Computed values

We ran DFT (r2SCAN) on α-WC (r2SCAN structure) and found that its a-axis ρ₀λ figure of merit in the constant-mean-free-path approximation is 26.7 ×10⁻¹⁶ Ω m², its ρ₀λ product along c (constant mean free path approximation) is 31.4 ×10⁻¹⁶ Ω m² and its ρ×λ figure of merit (constant mean free path, from the isotropic average of the conductivity tensor) is 28.1 ×10⁻¹⁶ Ω m².
When the V_La-Ge_La associate in A-La₂O₃ (in its lowest form at each charge) is calculated with DD-r²SCAN (remark: not checked against measurements), the relaxation volume (charge state -2, electron reservoir at the VBM) is -1.7 Å3, the relaxation volume at charge -2, Fermi level at the bottom of the conduction band is -2.6 Å3, the strain derivative of the defect formation energy, dE_f/dε, for biaxial tension in the (001) plane, q = -2, EF at the VBM is 151 meV/%, the lowest slope of formation energy vs. tensile strain among defect orientations, uniaxial stress along [100], charge -2, Fermi level at the valence band maximum is 14 meV/% and the maximum strain derivative of the defect formation energy over orientations, uniaxial tension along [100], charge state -2, Fermi level at the VBM is 37 meV/%.
We ran transition-state theory on rev-vdW-DF2//r²SCAN+rVV10 on the reaction N-H* + SiH3(NiPr2) → N-SiH3* + HNiPr2 (first ligand exchange) on AlN(101̄0) with Al-NH₂ and N-H surface groups, one on each top Al and N atom (0.93 nm² cell) (remark: r2SCAN+rVV10 missed its lab check on barriers; a higher saddle may lie on the way) and found that its log10 k_ads→TS (k in s⁻¹) at 100 °C is 0.5, its log10 k_ads→TS (k in s⁻¹) at 200 °C is 2.7, its log10 k_ads→TS (k in s⁻¹) at 300 °C is 4.2 and its log10 k_ads→TS (k in s⁻¹) at 400 °C is 5.2.
We ran PBEsol (partly with r²SCAN force constants) + T-matrix and Boltzmann transport on a Ru_Al center in AlAs (charge +1, no free-carrier scattering, 1e20 defects/cm³) (remark: the same calculation in r2SCAN missed its lab check on dopants that give free carriers) and found that its mode-averaged phonon scattering rate at 0.5 THz due solely to defect-induced mass disorder is 0.021 ns⁻¹, its mode-averaged phonon scattering rate at 1 THz due solely to defect-induced mass disorder is 0.46 ns⁻¹, its mode-averaged phonon scattering rate at 1.5 THz due solely to defect-induced mass disorder is 4.9 ns⁻¹, its mode-averaged phonon scattering rate at 2 THz due solely to defect-induced mass disorder is 49 ns⁻¹, its mode-averaged phonon scattering rate at 3 THz due solely to defect-induced mass disorder is 24 ns⁻¹ and its mode-averaged phonon scattering rate at 4 THz due solely to defect-induced mass disorder is 20 ns⁻¹.